Crystal	Case	Functional	Remark	lg of the uptake rate on Ru(0001) relative to that on hydroxylated Si₃N₄, at 150 °C	lg of the uptake rate on Ru(0001) relative to that on hydroxylated Si₃N₄, at 250 °C	lg of the uptake rate on Ru(0001) relative to that on hydroxylated Si₃N₄, at 350 °C
unterminated Ru(0001) vs. β-Si₃N₄(0001) functionalized with OH at 6.0/nm² and NH at 6.0/nm²	initial uptake of bis(ethylcyclopentadienyl)ruthenium after the inhibitor acetic acid (100 Pa; a full layer wherever it stays), P_prec = 10 Pa	transition-state theory on r2SCAN+rVV10 (no better than guessing on published processes)	this method missed its lab check on sticking probabilities; first steps on ideal surfaces, not a film's selectivity; the slab has a lower form; this approach missed its lab check on selectivity; uptake on Ru(0001) is rough	-16.1	-14.3	-13.1